crystal & space group & system & functional & remark & result \\
\hline
monoclinic Sr₃MgGe₂O₈ & C2/c, monoclinic & - & r2SCAN & - & average volume per atom 13.5 Å^3/atom \\
monoclinic AuScW₂O₈ & P2/c, monoclinic & - & r2SCAN & - & mass per unit volume 8.31 g/cc; E_hull (compound itself excluded from the hull) 136 meV atom⁻¹; energy of cohesion 6.08 eV/atom \\
SbTeSe4 & P2/m & compare: mixture & PBEsol against the same mixture relaxed again & - & PBEsol decomposition energy ΔE_decomp (compound minus competing-phase mixture) 27 meV atom⁻¹ \\
rhombohedral CaBi₃O₆ & R3̄, rhombohedral & - & r2SCAN+rVV10 & - & ΔEf -1.62 eV/atom \\
tetragonal Cu₂GaBS₄ & I4̄, tetragonal & - & r2SCAN & - & B0 101 GPa \\
orthorhombic Er₂NiCu & Amm2, orthorhombic & - & r2SCAN & 4f moments left out & total magnetic moment per atom 0.00 μ_B/atom \\
hexagonal SrLa₂₃Al₇₂ & P6̄m2, hexagonal & - & r2SCAN & - & average volume per atom 22.5 Å^3/atom \\
tetragonal SrCa₂F₆ & I4/mmm, tetragonal & - & r2SCAN & - & B0 84 GPa \\
orthorhombic InS (indium monosulfide) & Pnnm, orthorhombic & substitutional iron impurity at the indium site & the study of a defect (r2SCAN, against HSE06's band edges) & - & defect formation energy for a midgap Fermi level, minimized over the allowed atomic chemical potentials 1.34 eV \\
orthorhombic Ni₅ZrO₄(BO₃)₂ & Pmc2₁, orthorhombic & - & r2SCAN+U & the magnetic order is undecided & largest atomic magnetic moment 1.67 μ_B; magnetisation μ0M 0.13 T; E(lowest non-FM order) − E(FM) -18 meV per magnetic atom \\
monoclinic CuRhTe₄ & P2₁/c, monoclinic & (201̄) surface & r2SCAN & - & work function 4.97 eV \\
SrHf(PO4)2 & C2/m & - & r2SCAN & - & average volume per atom 13.9 Å^3/atom \\
NaSnSbTe3 & C2/m & - & r2SCAN+rVV10 & - & mass per unit volume 5.75 g/cc; E_hull (compound itself excluded from the hull) 11 meV atom⁻¹; energy of cohesion 2.92 eV/atom \\
Cs3In2I7 & I4/mmm & - & r2SCANh & - & average volume per atom 48.0 Å^3/atom \\
monoclinic Mn₂Sn₃O₈ & C2/m, monoclinic & - & r2SCAN+U & - & crystal elongation from the Wulff construction 1.14; ECS flatness 1.96; fractional area of the dominant set of symmetry-equivalent faces on the Wulff polyhedron 37 %; Wulff-averaged surface energy 0.86 J m⁻²; formation energy of a 5-nanometer particle -1.823 eV/atom; sphericity (Wulff construction) 0.85 \\
tetragonal PbSn₃ & P4̄m2, tetragonal & (001) surface & r2SCAN & - & work function 4.45 eV \\
double perovskite strontium yttrium niobate & - & - & G₀W₀@r2SCAN (with r2SCAN's spin-orbit coupling added) & - & theoretical direct QP gap (G₀W₀+SOC) 5.43 eV; theoretical Eg,dir − Eg (G0W0+SOC) 0.02 eV \\
trigonal ScSiO₃ & P3̄1m, trigonal & - & r2SCAN (on a learned potential's structures, which DFT didn't relax again where its forces were small, with any size correction from that potential's own relaxations) & - & diffusion barrier of interstitial copper along the most favourable path 0.42 eV \\
tetragonal ScAg₄ & I4/m, tetragonal & - & r2SCAN & - & shear modulus G 39 GPa; tensile modulus 105 GPa \\
Ca2CeO4 & Pbam & - & r2SCAN & - & B0 112 GPa \\
trigonal Sr₂Bi₂Te₅ & P3̄m1, trigonal & - & HSE06 & - & theoretical electronic band gap 1.01 eV \\
triclinic In₅SnSb₃Te & P1, triclinic & selenium interstitial & the study of a defect (r2SCAN+rVV10, against HSE06's band edges) & - & defect formation energy for a midgap Fermi level, minimized over the allowed atomic chemical potentials 2.00 eV; midgap interstitial formation energy E_form relative to the elemental phase 0.66 eV \\
chalcopyrite GaSb₀.₅As₀.₅ & - & - & r2SCAN+rVV10 & - & shear modulus G 41 GPa; tensile modulus 101 GPa \\
orthorhombic NbMo & Cmmm, orthorhombic & (131) surface & r2SCAN & - & work function 3.87 eV \\